[RPBE] BaSrZrSnO6 in F-43m, -1.2% biaxial strain in the (001) plane: theoretical energy gap = 4.5 eV